Relaxed structures from a DFT study of these cases:
- tris(methylcyclopentadienyl)yttrium adsorbed on a full inhibitor layer of (dimethylamino)trimethylsilane (bound by SiMe3(NMe2) + H* → SiC3H9* + C2H7N; 2.8 per nm²) on amorphous SiO2 with 4.1 OH per nm²
- the reaction O-H* + Y(MeCp)3 → O-Y(MeCp)2* + MeCpH (Y(MeCp)3 = tris(methylcyclopentadienyl)yttrium) at a full inhibitor layer of (dimethylamino)trimethylsilane (bound by SiMe3(NMe2) + H* → SiC3H9* + C2H7N; 2.8 per nm²) on amorphous SiO2 with 4.1 OH per nm²
- the reaction O-[C3H9Si]* + Y(MeCp)3 → O-Y(MeCp)2* + [C3H9Si]MeCp (Y(MeCp)3 = tris(methylcyclopentadienyl)yttrium) at a full inhibitor layer of (dimethylamino)trimethylsilane (bound by SiMe3(NMe2) + H* → SiC3H9* + C2H7N; 2.8 per nm²) on amorphous SiO2 with 4.1 OH per nm²
- tris(methylcyclopentadienyl)yttrium adsorbed on a full inhibitor layer of (dimethylamino)trimethylsilane (bound by SiMe3(NMe2) + H* → SiC3H9* + C2H7N; 2.8 per nm²), less one molecule per cell, on amorphous SiO2 with 4.1 OH per nm²
- the reaction O-H* + Y(MeCp)3 → O-Y(MeCp)2* + MeCpH (Y(MeCp)3 = tris(methylcyclopentadienyl)yttrium) at a full inhibitor layer of (dimethylamino)trimethylsilane (bound by SiMe3(NMe2) + H* → SiC3H9* + C2H7N; 2.8 per nm²), less one molecule per cell, on amorphous SiO2 with 4.1 OH per nm²
- the reaction O-[C3H9Si]* + Y(MeCp)3 → O-Y(MeCp)2* + [C3H9Si]MeCp (Y(MeCp)3 = tris(methylcyclopentadienyl)yttrium) at a full inhibitor layer of (dimethylamino)trimethylsilane (bound by SiMe3(NMe2) + H* → SiC3H9* + C2H7N; 2.8 per nm²), less one molecule per cell, on amorphous SiO2 with 4.1 OH per nm²

They can include metastable forms and reference structures, such as a clean host or a free molecule. Learned potentials proposed many of the starting structures, and made any amorphous part.

A slab (C27H57O60Si32Y), relaxed in r2SCAN+rVV10 with the first 34 atoms held:
177
Lattice="12.0481 0 0 -0.1842 12.0409 0 0 0 30" pbc="T T F"
H 6.495 8.504 6
H 1.397 2.37 6.221
H 5.891 4.253 6.189
H 11.44 11.547 6.236
O 0.269 11.591 6.618
O 0.771 2.226 6.933
O 8.161 3.645 7.092
H 10.633 4.226 7.212
Si 6.606 3.958 7.436
Si 6.571 8.685 7.449
Si 0.771 0.764 7.654
O 7.192 10.182 7.744
H 2.94 4.14 7.884
Si 9.444 3.98 8.027
O 5.941 2.668 8.148
O 7.549 7.546 8.092
O 5.076 8.57 8.086
O 2.237 0.405 8.21
O 6.488 5.182 8.481
O 9.145 0.083 8.704
O 11.695 0.874 8.784
O 9.067 5.368 8.81
O 3.884 10.753 8.875
O 9.703 2.679 8.951
Si 7.654 6.183 8.968
Si 7.948 10.878 9.001
Si 3.326 0.06 9.346
Si 10.2 1.178 9.301
Si 4.285 9.267 9.312
O 8.806 9.659 9.647
O 2.968 8.441 9.835
O 6.863 11.426 10.101
O 5.329 9.28 10.562
O 2.308 11.819 10.685
Si 3.009 4.303 9.331
O 3.013 5.897 9.479
O 4.471 1.163 9.662
Si 5.359 2.517 9.661
O 4.375 3.744 9.988
O 1.794 3.606 10.15
O 7.29 6.448 10.518
Si 2.849 7.028 10.589
O 6.538 2.636 10.777
O 10.347 1.095 10.904
Si 9.218 9.472 11.205
O 1.411 6.8 11.309
O 10.71 9.99 11.463
O 11.742 3.279 11.574
O 4.134 7.048 11.596
O 9.054 3.182 11.736
Si 1.31 3.329 11.674
O 9.012 7.956 11.698
Si 7.124 11.473 11.718
Si 10.459 2.364 11.918
Si 7.672 7.08 11.943
Si 4.973 8.414 11.924
Si 7.616 2.457 11.971
Si 1.995 0.302 12.126
O 7.917 0.874 12.067
O 8.212 10.363 12.087
O 1.973 1.933 12.205
O 0.311 11.832 12.355
O 6.414 7.969 12.528
O 1.731 4.586 12.643
Si 1.201 6.128 12.782
Si 11.404 10.613 12.784
O 5.924 11.222 12.781
O 4 9.272 12.887
O 7.992 5.966 13.059
O 0.24 9.377 13.347
O 2.744 11.64 13.25
O 10.694 1.842 13.417
O 11.758 6.111 13.423
O 7.137 2.859 13.466
O 1.969 7.214 13.737
O 10.299 11.253 13.797
Si 3.36 10.313 13.954
Si 1.161 8.506 14.356
Si 5.935 11.33 14.426
Si 10.258 0.691 14.471
Si 8.368 6.206 14.628
H 4.356 3.583 14.745
H 5.425 4.992 14.742
O 9.722 7.1 14.71
O 6.14 0.851 14.819
Si 7.335 1.928 14.799
H 6.661 7.61 14.827
O 8.727 1.095 14.859
H 0.52 3.329 14.898
Si 11.246 6.612 14.912
O 2.282 9.533 14.887
H 1.777 2.09 15.032
O 4.515 10.779 14.958
O 7.095 10.489 15.143
C 4.802 4.358 15.376
O 8.765 4.85 15.405
O 7.14 6.967 15.362
O 0.137 7.85 15.425
C 1.109 2.742 15.604
H 8.112 4.178 15.697
O 11.177 0.705 15.775
H 3.992 4.973 15.773
O 11.387 5.472 16.047
O 7.151 2.895 16.082
H 10.606 4.901 16.102
H 1.734 3.437 16.171
H 9.842 10.131 16.198
H 9.215 8.54 16.628
Si 0.036 1.72 16.729
Si 5.763 3.601 16.777
H 1.961 5.837 16.795
Si 7.456 10.29 16.773
C 9.167 9.6 16.873
H 4.442 1.501 16.959
H 10.02 3.051 17.08
H 6.105 8.214 17.11
H 1.781 0.057 17.28
H 8.417 0.549 17.37
H 2.174 9.096 17.373
H 6.663 0.41 17.547
H 6.948 5.655 17.516
H 5.175 9.679 17.488
C 4.735 2.311 17.631
C 6.159 9.206 17.559
C 10.859 2.73 17.707
H 11.585 9.26 17.707
C 7.425 11.923 17.672
C 1.094 0.689 17.848
C 2.369 5.77 17.795
H 3.737 7.517 17.916
H 9.537 9.743 17.89
H 3.823 2.803 17.985
C 6.446 4.815 18
H 11.316 3.621 18.137
C 1.67 9.241 18.316
C 3.295 6.652 18.383
H 0.506 0.03 18.49
H 1.702 1.332 18.492
H 5.237 1.881 18.5
H 10.435 2.141 18.525
C 0.271 9.327 18.494
H 1.402 3.926 18.593
H 5.635 5.219 18.609
H 6.389 9.075 18.621
H 7.16 4.318 18.664
H 7.543 11.721 18.741
C 2.061 4.766 18.752
H 10.2 5.248 18.997
H 9.08 7.764 18.984
Y 0.944 7.054 19.64
C 2.28 9.387 19.576
C 3.509 6.234 19.714
H 3.343 9.364 19.777
C 2.772 5.04 19.938
C 10.678 5.648 19.881
C 0.028 9.573 19.865
C 9.198 7.745 20.068
H 11.113 9.708 20.33
H 4.185 6.693 20.424
H 9.287 8.773 20.421
H 0.003 4.018 20.505
C 10.349 6.888 20.485
H 8.266 7.344 20.482
C 1.264 9.586 20.548
C 11.633 4.994 20.688
H 3.684 3.446 21.034
C 2.872 4.172 21.15
H 1.957 3.606 21.33
C 11.154 7.019 21.634
C -0.091 5.854 21.758
H 3.089 4.755 22.047
C 1.476 9.859 22.005
H 1.862 10.87 22.164
H 11.136 7.851 22.323
H 2.199 9.173 22.454
H 0.606 5.642 22.557
H 0.542 9.774 22.563

A slab (C27H57O60Si32Y), relaxed in r2SCAN+rVV10 with the first 34 atoms held:
177
Lattice="12.0481 0 0 -0.1842 12.0409 0 0 0 30" pbc="T T F"
H 6.495 8.504 6
H 1.397 2.37 6.221
H 5.891 4.253 6.189
H 11.44 11.547 6.236
O 0.269 11.591 6.618
O 0.771 2.226 6.933
O 8.161 3.645 7.092
H 10.633 4.226 7.212
Si 6.606 3.958 7.436
Si 6.571 8.685 7.449
Si 0.771 0.764 7.654
O 7.192 10.182 7.744
H 2.94 4.14 7.884
Si 9.444 3.98 8.027
O 5.941 2.668 8.148
O 7.549 7.546 8.092
O 5.076 8.57 8.086
O 2.237 0.405 8.21
O 6.488 5.182 8.481
O 9.145 0.083 8.704
O 11.695 0.874 8.784
O 9.067 5.368 8.81
O 3.884 10.753 8.875
O 9.703 2.679 8.951
Si 7.654 6.183 8.968
Si 7.948 10.878 9.001
Si 3.326 0.06 9.346
Si 10.2 1.178 9.301
Si 4.285 9.267 9.312
O 8.806 9.659 9.647
O 2.968 8.441 9.835
O 6.863 11.426 10.101
O 5.329 9.28 10.562
O 2.308 11.819 10.685
Si 3.011 4.3 9.33
O 3.024 5.895 9.471
O 4.472 1.161 9.662
Si 5.359 2.515 9.659
O 4.374 3.74 9.99
O 1.793 3.604 10.145
O 7.285 6.453 10.514
Si 2.854 7.025 10.581
O 6.542 2.636 10.77
O 10.345 1.096 10.905
Si 9.215 9.474 11.207
O 1.411 6.793 11.288
O 10.701 10.001 11.475
O 11.745 3.273 11.579
O 4.135 7.045 11.593
O 9.052 3.181 11.743
Si 1.315 3.325 11.671
O 9.008 7.957 11.699
Si 7.12 11.473 11.719
Si 10.459 2.362 11.922
Si 7.667 7.08 11.94
Si 4.971 8.413 11.923
Si 7.612 2.457 11.97
Si 1.998 0.299 12.129
O 7.913 0.874 12.068
O 8.206 10.362 12.088
O 1.983 1.932 12.205
O 0.31 11.839 12.358
O 6.412 7.971 12.529
O 1.739 4.586 12.634
Si 1.202 6.126 12.761
Si 11.398 10.626 12.795
O 5.924 11.22 12.788
O 3.996 9.268 12.886
O 7.975 5.954 13.045
O 2.742 11.632 13.257
O 10.688 1.846 13.425
O 11.749 6.112 13.378
O 0.236 9.389 13.351
O 7.112 2.86 13.457
O 1.965 7.214 13.717
O 10.302 11.269 13.819
Si 3.358 10.303 13.961
Si 1.155 8.5 14.345
Si 5.936 11.327 14.434
Si 10.241 0.707 14.487
Si 8.35 6.195 14.613
H 4.314 3.596 14.702
O 9.711 7.08 14.679
O 6.119 0.85 14.822
Si 7.306 1.936 14.796
H 0.517 3.325 14.847
H 5.328 5.044 14.761
H 6.649 7.61 14.812
O 8.704 1.113 14.857
Si 11.236 6.59 14.87
O 2.279 9.518 14.892
H 1.694 2.012 14.997
O 4.522 10.757 14.964
O 7.114 10.509 15.152
O 7.129 6.968 15.346
C 4.725 4.363 15.365
O 8.736 4.84 15.397
O 0.124 7.823 15.396
C 1.086 2.727 15.56
H 8.071 4.183 15.698
O 11.132 0.744 15.813
H 3.888 4.935 15.777
H 10.564 4.877 16.033
O 11.362 5.425 15.979
O 7.1 2.911 16.071
H 1.772 3.398 16.082
H 9.341 8.731 16.201
H 9.97 10.357 16.495
Si -0.011 1.793 16.736
Si 5.7 3.604 16.755
C 9.237 9.616 16.825
Si 7.522 10.304 16.771
H 4.389 1.497 16.939
H 2.508 7.166 16.898
H 9.963 3.133 17.049
H 6.203 8.204 17.131
H 0.055 9.24 17.336
H 1.755 0.19 17.393
H 8.443 0.577 17.377
H 6.94 5.624 17.49
H 5.264 9.658 17.515
H 6.696 0.392 17.58
C 4.684 2.307 17.611
H 1.152 4.964 17.563
C 6.255 9.199 17.573
C 10.812 2.844 17.675
C 7.473 11.928 17.686
C 2.638 6.597 17.806
H 2.688 9.497 17.765
C 1.034 0.823 17.916
H 9.494 9.342 17.851
H 3.772 2.793 17.972
C 6.36 4.835 17.971
H 11.264 3.756 18.069
C 1.925 5.426 18.16
C 0.527 9.448 18.284
H 1.604 1.514 18.545
H 5.192 1.878 18.477
H 10.403 2.279 18.517
H 5.528 5.312 18.494
C 1.913 9.592 18.512
H 0.448 0.176 18.571
H 9.771 5.983 18.633
H 6.502 9.079 18.633
H 6.996 4.337 18.709
H 7.613 11.723 18.753
C 3.522 6.9 18.862
H 4.218 7.725 18.892
H 9.24 7.517 19.326
C 2.402 4.994 19.417
C -0.137 9.673 19.512
C 9.535 6.495 19.57
H 10.843 9.653 19.667
Y 1.081 7.352 19.807
C 3.374 5.912 19.872
C 2.121 9.87 19.88
H 2.049 4.135 19.969
H 8.655 5.997 19.989
H 4.266 9.724 20.03
H 11.585 4.466 20.154
C 10.681 6.464 20.534
C 0.842 9.914 20.499
C 3.425 10.203 20.533
H 3.606 11.283 20.5
C 11.588 5.387 20.718
H 5.134 5.281 20.926
C 4.193 5.805 21.121
H 4.455 6.787 21.522
C 11.002 7.445 21.497
H 0.658 10.121 21.544
H 10.498 8.391 21.62
H 3.446 9.909 21.585
C 0.415 5.712 21.775
H 3.672 5.249 21.902
H 1.21 5.091 22.159
C 0.063 6.999 22.247
H 0.531 7.526 23.066

A slab (C9H36O60Si32), relaxed in r2SCAN+rVV10 with the first 34 atoms held:
137
Lattice="12.0481 0 0 -0.1842 12.0409 0 0 0 27.5" pbc="T T F"
H 6.495 8.504 6
H 1.397 2.37 6.221
H 5.891 4.253 6.189
H 11.44 11.547 6.235
O 0.269 11.591 6.618
O 0.771 2.226 6.933
O 8.161 3.645 7.092
H 10.633 4.226 7.212
Si 6.606 3.958 7.436
Si 6.571 8.685 7.449
Si 0.771 0.764 7.654
O 7.192 10.182 7.743
H 2.94 4.14 7.884
Si 9.444 3.98 8.027
O 5.941 2.668 8.148
O 7.549 7.546 8.092
O 5.076 8.57 8.086
O 2.237 0.405 8.21
O 6.488 5.182 8.481
O 9.145 0.083 8.704
O 11.695 0.874 8.784
O 9.067 5.368 8.81
O 3.884 10.753 8.875
O 9.703 2.679 8.951
Si 7.654 6.183 8.968
Si 7.948 10.878 9
Si 3.326 0.06 9.347
Si 10.2 1.178 9.301
Si 4.285 9.267 9.312
O 8.806 9.659 9.647
O 2.968 8.441 9.835
O 6.863 11.426 10.101
O 5.329 9.28 10.562
O 2.308 11.819 10.685
Si 3.013 4.302 9.329
O 3.031 5.898 9.463
O 4.471 1.161 9.661
Si 5.357 2.515 9.658
O 4.376 3.742 9.99
O 1.798 3.612 10.151
O 7.289 6.451 10.516
Si 2.857 7.023 10.577
O 6.541 2.634 10.766
O 10.341 1.096 10.906
Si 9.218 9.474 11.207
O 1.414 6.783 11.279
O 10.704 10 11.477
O 11.741 3.275 11.564
O 4.138 7.042 11.588
O 9.048 3.183 11.74
Si 1.31 3.327 11.673
O 9.01 7.957 11.701
Si 7.121 11.471 11.719
Si 10.456 2.369 11.916
Si 7.671 7.078 11.943
Si 4.972 8.41 11.922
Si 7.609 2.459 11.966
Si 1.996 0.298 12.13
O 7.906 0.875 12.075
O 8.211 10.364 12.087
O 1.973 1.932 12.208
O 0.31 11.834 12.364
O 6.412 7.965 12.53
O 1.722 4.585 12.645
Si 1.191 6.132 12.756
Si 11.389 10.628 12.802
O 5.925 11.209 12.783
O 3.994 9.263 12.882
O 7.986 5.953 13.049
O 2.747 11.632 13.255
O 10.69 1.861 13.421
O 7.099 2.871 13.449
O 11.739 6.127 13.367
O 0.21 9.392 13.382
O 1.955 7.223 13.707
O 10.284 11.287 13.806
Si 3.357 10.298 13.957
Si 1.144 8.497 14.36
Si 5.939 11.32 14.428
Si 10.227 0.723 14.475
H 4.275 3.525 14.621
Si 8.355 6.173 14.622
H 5.269 4.985 14.706
O 9.713 7.055 14.711
O 6.112 0.847 14.803
Si 7.289 1.943 14.784
H 6.639 7.567 14.816
O 8.696 1.141 14.854
Si 11.245 6.571 14.88
O 2.274 9.521 14.887
H 0.648 3.224 15.002
O 4.524 10.751 14.957
O 7.125 10.522 15.15
H 1.889 1.985 15.258
C 4.656 4.298 15.294
O 8.731 4.809 15.397
O 7.118 6.926 15.351
O 0.129 7.804 15.413
H 8.053 4.174 15.71
H 3.796 4.859 15.668
O 11.11 0.75 15.803
C 1.18 2.648 15.762
O 11.397 5.369 15.942
H 10.59 4.839 16.02
O 7.05 2.911 16.063
H 9.333 8.702 16.248
H 1.751 3.359 16.361
H 9.977 10.326 16.489
Si 5.617 3.559 16.706
Si 0.002 1.666 16.815
C 9.237 9.606 16.845
Si 7.527 10.308 16.773
H 4.394 1.402 16.853
H 6.21 8.217 17.121
H 10.077 3.115 17.203
H 1.398 11.874 17.308
H 8.472 0.577 17.36
C 4.632 2.219 17.537
H 6.735 5.636 17.467
H 5.249 9.662 17.473
H 6.724 0.414 17.568
C 6.242 9.214 17.56
C 7.495 11.94 17.678
C 10.892 2.728 17.821
C 0.923 0.472 17.901
H 3.686 2.644 17.886
C 6.184 4.821 17.941
H 9.49 9.358 17.88
H 11.401 3.582 18.274
H 5.146 1.808 18.407
H 0.047 11.867 18.446
H 5.326 5.261 18.455
H 1.541 0.995 18.635
H 10.432 2.142 18.62
H 6.462 9.101 18.625
H 6.825 4.36 18.695
H 7.635 11.741 18.745

A slab (C9H36O60Si32), relaxed in r2SCAN+rVV10 with the first 34 atoms held:
137
Lattice="12.0481 0 0 -0.1842 12.0409 0 0 0 27.5" pbc="T T F"
H 6.495 8.504 6
H 1.397 2.37 6.221
H 5.891 4.253 6.189
H 11.44 11.547 6.235
O 0.269 11.591 6.618
O 0.771 2.226 6.933
O 8.161 3.645 7.092
H 10.633 4.226 7.212
Si 6.606 3.958 7.436
Si 6.571 8.685 7.449
Si 0.771 0.764 7.654
O 7.192 10.182 7.743
H 2.94 4.14 7.884
Si 9.444 3.98 8.027
O 5.941 2.668 8.148
O 7.549 7.546 8.092
O 5.076 8.57 8.086
O 2.237 0.405 8.21
O 6.488 5.182 8.481
O 9.145 0.083 8.704
O 11.695 0.874 8.784
O 9.067 5.368 8.81
O 3.884 10.753 8.875
O 9.703 2.679 8.951
Si 7.654 6.183 8.968
Si 7.948 10.878 9
Si 3.326 0.06 9.347
Si 10.2 1.178 9.301
Si 4.285 9.267 9.312
O 8.806 9.659 9.647
O 2.968 8.441 9.835
O 6.863 11.426 10.101
O 5.329 9.28 10.562
O 2.308 11.819 10.685
Si 3.013 4.302 9.327
O 3.04 5.898 9.453
O 4.471 1.161 9.661
Si 5.356 2.515 9.656
O 4.373 3.74 9.991
O 1.796 3.615 10.149
O 7.289 6.453 10.516
Si 2.86 7.019 10.569
O 6.542 2.638 10.759
O 10.337 1.099 10.907
Si 9.212 9.479 11.211
O 1.414 6.775 11.26
O 10.693 10.013 11.501
O 11.738 3.275 11.556
O 4.138 7.038 11.584
O 9.042 3.186 11.745
Si 1.306 3.326 11.669
O 9.007 7.962 11.704
Si 7.114 11.476 11.719
Si 10.451 2.373 11.916
Si 7.671 7.078 11.943
Si 4.971 8.406 11.919
Si 7.601 2.463 11.965
Si 1.994 0.294 12.13
O 7.899 0.88 12.072
O 8.204 10.368 12.091
O 1.97 1.929 12.202
O 0.31 11.832 12.373
O 6.41 7.963 12.531
O 1.717 4.582 12.642
Si 1.184 6.129 12.737
Si 11.38 10.639 12.826
O 5.917 11.215 12.782
O 3.991 9.258 12.877
O 7.985 5.952 13.047
O 11.727 6.134 13.334
O 2.741 11.624 13.256
O 10.69 1.877 13.424
O 7.071 2.877 13.44
O 0.184 9.395 13.416
O 1.946 7.223 13.686
O 10.299 11.315 13.847
Si 3.353 10.287 13.956
Si 1.134 8.482 14.363
Si 5.929 11.324 14.427
Si 10.21 0.761 14.493
Si 8.351 6.161 14.621
H 4.245 3.517 14.666
O 9.713 7.037 14.717
O 6.086 0.852 14.804
O 8.665 1.15 14.829
Si 7.26 1.952 14.777
H 5.202 5 14.775
H 6.632 7.552 14.82
H 1.887 1.811 14.936
Si 11.243 6.541 14.86
O 2.27 9.506 14.882
O 4.519 10.74 14.956
O 7.122 10.533 15.147
H 0.802 3.194 15.176
C 4.61 4.286 15.352
O 8.723 4.792 15.388
O 7.115 6.913 15.356
O 0.133 7.762 15.415
C 1.369 2.412 15.687
H 8.046 4.163 15.713
H 3.738 4.818 15.741
O 11.027 0.858 15.855
H 10.568 4.781 15.928
O 11.388 5.296 15.877
O 7.028 2.917 16.059
H 2.132 2.909 16.289
H 9.961 10.203 16.347
H 9.261 8.586 16.38
H 1.345 11.294 16.554
Si 5.61 3.554 16.739
Si 0.265 1.374 16.762
C 9.222 9.57 16.844
Si 7.531 10.316 16.767
H 4.404 1.389 16.932
H 6.164 8.262 17.108
H 8.565 0.551 17.351
C 0.966 11.901 17.38
H 6.807 0.469 17.529
H 6.727 5.643 17.467
H 5.244 9.725 17.493
C 4.676 2.201 17.609
C 6.226 9.251 17.562
C 7.552 11.954 17.661
H 11.12 3.266 17.83
H 9.525 9.465 17.89
H 2.005 0.134 18.005
H 3.753 2.614 18.025
C 6.191 4.828 17.956
H 0.303 11.271 17.977
C 11.617 2.358 18.179
H 5.248 1.785 18.441
H 5.338 5.265 18.48
H 6.457 9.116 18.622
H 10.89 1.767 18.742
H 6.848 4.379 18.704
H 7.663 11.759 18.732
H 0.358 2.664 18.87

A slab (C27H57O60Si32Y), relaxed in r2SCAN+rVV10 with the first 34 atoms held:
177
Lattice="12.0481 0 0 -0.1842 12.0409 0 0 0 30" pbc="T T F"
H 6.495 8.504 6
H 1.397 2.37 6.221
H 5.891 4.253 6.189
H 11.44 11.547 6.236
O 0.269 11.591 6.618
O 0.771 2.226 6.933
O 8.161 3.645 7.092
H 10.633 4.226 7.212
Si 6.606 3.958 7.436
Si 6.571 8.685 7.449
Si 0.771 0.764 7.654
O 7.192 10.182 7.744
H 2.94 4.14 7.884
Si 9.444 3.98 8.027
O 5.941 2.668 8.148
O 7.549 7.546 8.092
O 5.076 8.57 8.086
O 2.237 0.405 8.21
O 6.488 5.182 8.481
O 9.145 0.083 8.704
O 11.695 0.874 8.784
O 9.067 5.368 8.81
O 3.884 10.753 8.875
O 9.703 2.679 8.951
Si 7.654 6.183 8.968
Si 7.948 10.878 9.001
Si 3.326 0.06 9.346
Si 10.2 1.178 9.301
Si 4.285 9.267 9.312
O 8.806 9.659 9.647
O 2.968 8.441 9.835
O 6.863 11.426 10.101
O 5.329 9.28 10.562
O 2.308 11.819 10.685
Si 2.999 4.315 9.337
O 2.97 5.905 9.517
O 4.468 1.168 9.666
Si 5.358 2.524 9.666
O 4.372 3.754 9.982
O 1.787 3.618 10.16
O 7.297 6.468 10.51
Si 2.822 7.043 10.627
O 6.525 2.643 10.803
O 10.356 1.098 10.901
Si 9.258 9.482 11.185
O 1.397 6.814 11.388
O 10.747 10.031 11.386
O 11.736 3.296 11.586
O 4.128 7.057 11.612
Si 1.304 3.356 11.686
O 9.057 7.968 11.676
Si 7.151 11.455 11.724
O 9.054 3.17 11.757
Si 10.465 2.36 11.923
Si 7.719 7.087 11.928
Si 4.995 8.408 11.924
Si 7.615 2.445 11.989
Si 2.028 0.338 12.121
O 7.922 0.864 12.053
O 8.265 10.369 12.08
O 1.983 1.965 12.213
O 0.356 11.85 12.38
O 6.442 7.955 12.52
O 1.721 4.6 12.674
Si 11.45 10.606 12.722
Si 1.194 6.139 12.875
O 4.029 9.288 12.878
O 6.016 11.164 12.853
O 8.098 5.955 12.994
O 0.301 9.343 13.191
O 2.839 11.714 13.213
O 10.73 1.793 13.397
O 7.158 2.797 13.506
O 11.815 6.084 13.658
O 2.002 7.247 13.782
O 10.35 11.192 13.77
Si 3.406 10.368 13.915
Si 1.193 8.578 14.296
Si 10.332 0.631 14.449
Si 6.007 11.254 14.5
Si 8.431 6.135 14.584
H 0.809 3.051 14.686
O 9.715 7.13 14.749
H 6.598 7.383 14.729
Si 7.428 1.87 14.831
H 4.553 2.678 14.782
H 4.8 4.432 14.837
O 2.272 9.646 14.822
O 6.256 0.767 14.914
O 8.81 1.025 14.863
O 4.538 10.778 14.96
Si 11.245 6.706 15.102
O 8.88 4.768 15.289
O 7.084 6.744 15.261
O 7.068 10.357 15.316
C 4.567 3.55 15.439
O 0.145 8.069 15.414
H 2.376 0.746 15.532
H 11.395 3.626 15.504
O 11.291 0.625 15.727
C 0.344 3.211 15.661
H 8.238 4.147 15.678
H 3.561 3.673 15.839
H 2.477 5.656 15.76
O 7.255 2.832 16.124
H 0.919 3.974 16.183
O 11.441 5.982 16.487
H 3.388 8.076 16.453
C 2.009 0.88 16.554
Si 0.292 1.599 16.567
Si 5.789 3.329 16.824
C 2.66 5.993 16.768
H 8.625 8.166 16.839
H 0.56 10.339 16.843
H 2.678 1.602 17.032
Si 7.182 10.22 16.995
C 3.132 7.275 17.132
H 1.926 11.976 17.088
H 6.634 5.636 17.159
H 9.262 11.583 17.223
H 10.232 9.287 17.37
H 8.012 0.533 17.488
H 4.906 1.117 17.485
H 7.041 7.824 17.517
C 7.848 8.557 17.494
H 4.888 9.453 17.473
H 4.923 11.211 17.543
C 8.261 11.586 17.655
C 6.163 4.872 17.775
Y 0.611 7.234 17.848
C 0.28 9.864 17.771
C 5.488 10.312 17.777
C 5.249 2.006 18.012
H 2.118 4.228 18.019
C 2.454 5.255 17.952
C 11.065 9.304 18.051
H 5.236 5.294 18.174
C 11.676 1.681 18.303
H 10.681 2.133 18.326
H 9.459 6.135 18.323
C 3.232 7.313 18.544
H 8.259 8.655 18.503
H 4.422 2.373 18.627
H 6.819 4.637 18.616
H 11.786 4.721 18.557
H 11.595 0.667 18.705
H 6.061 1.718 18.684
H 8.375 11.448 18.735
H 9.193 4.488 18.797
C 1.099 9.687 18.904
H 5.616 10.264 18.863
H 0.275 2.255 18.971
H 2.122 10.023 19.005
C 9.69 5.413 19.118
C 2.816 6.067 19.059
H 3.595 8.142 19.133
C 11.159 5.196 19.301
C 11.11 8.764 19.356
H 10.302 8.269 19.878
C 0.358 8.998 19.892
H 7.393 6.902 20.023
C 2.964 5.609 20.476
C 9.223 5.88 20.464
C 11.48 5.497 20.582
H 2.433 4.673 20.653
H 4.019 5.426 20.704
H 7.177 5.349 20.798
C 7.816 6.238 20.781
H 0.409 5.401 21.033
H 2.607 6.347 21.197
C 10.291 5.931 21.293
H 1.904 8.597 21.33
C 0.82 8.718 21.287
H 0.36 7.819 21.701
H 7.742 6.721 21.756
H 0.562 9.546 21.955
H 10.272 6.252 22.327
